Simulation summary

We ran r2SCAN on Ni3Ga in Fm-3m, cubic and found that its mean Fermi velocity ⟨vF⟩ is 3.192 10⁵ m/s.
We ran r2SCAN on YbPt in Pm-3m, cubic (remark: doubtful) and found that its mean Fermi velocity ⟨vF⟩ is 0.369 10⁵ m/s.
When LaBi in P4/mmm (at 6 GPa) is calculated with PBEsol (remark: doubtful), the mean Fermi velocity ⟨vF⟩ is 3.867 10⁵ m/s.
We ran PBEsol on AgBi2Sb in Pmmm (remark: doubtful) and found that its mean Fermi velocity ⟨vF⟩ is 7.897 10⁵ m/s.